First-principles data

When a Cd dopant on an In site in bixbyite indium sesquioxide (C2-symmetric In site, charge -1, no free-carrier scattering, 1e20 defects/cm³) is calculated with PBEsol (partly with r2SCAN force constants) + T-matrix and Boltzmann transport (remark: the same calculation in r2SCAN missed its lab check on dopants that give free carriers; the defect's scattering is probably a little low), the reduction of the lattice thermal conductivity at 300 K is 3.8 % and the added thermal resistivity at 300 K is 3.1 m K/kW. When a La dopant on a Si site in 4H-silicon carbide (4H polytype, quasi-cubic (k) Si site, neutral, 1 unpaired electron, 1e20 defects/cm³, averaged over directions) is calculated with HSE06 (partly with r2SCAN force constants) + T-matrix and Boltzmann transport (remark: the same calculation in r2SCAN missed its lab check; leaves out scattering by the defect's spin or reorientation; from a small supercell, whose images affect the defect strongly; the force constants are rough), the reduction of the lattice thermal conductivity at 300 K is 74 % and the added thermal resistivity at 300 K is 6.2 m K/kW. When substitutional Te in germanium (neutral, 1e20 defects/cm³) is calculated with r2SCAN + T-matrix and Boltzmann transport (remark: this method missed its lab check; sensitive to a small gap between the defect's levels), the reduction of the lattice thermal conductivity at 300 K is 38 % and the added thermal resistivity at 300 K is 10 m K/kW. We ran r2SCAN + T-matrix and Boltzmann transport on V_Sb in gallium antimonide (charge +1, no free-carrier scattering, 1e20 defects/cm³) (remark: this method missed its lab check on dopants that give free carriers; the defect's scattering is probably a little low; a lower structure may have been missed; this charge state may not be the stable one) and found that its reduction of the lattice thermal conductivity at 300 K is 73 % and its added thermal resistivity at 300 K is 76 m K/kW. When a Mn dopant on a Ga site in gallium(III) nitride (charge +2, 2 unpaired electrons, no free-carrier scattering, 1e20 defects/cm³, averaged over directions) is calculated with HSE06 (partly with r2SCAN force constants) + T-matrix and Boltzmann transport (remark: the same calculation in r2SCAN missed its lab check on dopants that give free carriers; the defect's scattering is probably a little low; leaves out scattering by the defect's spin or reorientation; the change in the bonds probably reaches beyond the atoms calculated; from a small supercell, whose images affect the defect strongly), the reduction of the lattice thermal conductivity at 300 K is 34 % and the added thermal resistivity at 300 K is 2.1 m K/kW. When V_Sb in aluminum antimonide (charge +1, no free-carrier scattering, 1e20 defects/cm³) is calculated with r2SCAN + T-matrix and Boltzmann transport (remark: this method missed its lab check on dopants that give free carriers; the defect's scattering is probably a little low; a lower structure may have been missed; this charge state may not be the stable one), the reduction of the lattice thermal conductivity at 300 K is 78 % and the added thermal resistivity at 300 K is 58 m K/kW.